Computed values

## Nb2SeS [Pmm2]
r2SCAN meta-GGA results
N(E) within ~0.4 eV of EF: 0.578 states/eV per atom
maximum phonon frequency at Γ (simulation cell): 368.9 1/cm
ΔE_mix vs. P-6m2 NbS and P-6m2 NbSe: -12.62 meV/atom